Within transition-state theory on HSE06-D3(BJ)//r²SCAN+rVV10 with a CCSD(T) cluster correction, the etch step (*Si)(*SiH)2SiF + HCl(g) → (*Si)(*SiH)SiClF + *SiH2 (HCl breaking the Si-Si chain bond) on Si(110) surface with each topmost Si atom bonded to one H atom (lateral cell size: 1.25 nm²) (remark: r2SCAN+rVV10 missed its lab check on barriers) is found to have a log10 of the elementary-step rate per free surface site in s⁻¹ from the gas at p = 1 Torr and T = 25 °C of -28.0, a log10 of the elementary-step rate per free surface site in s⁻¹ from the gas at p = 1 Torr and T = 250 °C of -14.7, a log10 of the elementary-step rate per free surface site in s⁻¹ from the gas at p = 1 Torr and T = 600 °C of -7.5, a base-10 logarithm of the first-order rate constant in s⁻¹ for reaction of the adsorbed reactant at 25 °C of -21.9 and a base-10 logarithm of the first-order rate constant in s⁻¹ for reaction of the adsorbed reactant at 250 °C of -7.4. The reaction Hf-O-H* + ZnEt2 → Hf-O-ZnEt* + C2H6 (next cycle's ligand exchange; following O-H* + HfCl4 → O-HfCl3* + HCl and then O-HfCl3* + H2O → O-HfCl2(OH)* + HCl and then O-HfCl2(OH)* + H2O → O-HfCl(OH)2* + HCl and then O-HfCl(OH)2* + H2O → O-Hf(OH)3* + HCl; the grafted Hf is bonded to one O and one OH of the surface) on hydroxylated α-cristobalite SiO2(101) with 4.9 single silanols per nm² (1.63 nm² simulation cell) was studied in transition-state theory on ωB97M-V//r²SCAN+rVV10 (remark: r2SCAN+rVV10 missed its lab check on barriers), where its common logarithm of the barrier-crossing frequency per free site, in s⁻¹, from the gas at 1 Torr and 100 °C equals -2.4, its common logarithm of the barrier-crossing frequency per free site, in s⁻¹, from the gas at 1 Torr and 200 °C equals -1.7, its common logarithm of the barrier-crossing frequency per free site, in s⁻¹, from the gas at 1 Torr and 300 °C equals -1.3, its common logarithm of the barrier-crossing frequency per free site, in s⁻¹, from the gas at 1 Torr and 400 °C equals -1.0, its log₁₀ of the first-order rate constant for reaction from the adsorbed state, in s⁻¹, at 100 °C equals 0.6 and its log₁₀ of the first-order rate constant for reaction from the adsorbed state, in s⁻¹, at 200 °C equals 3.2.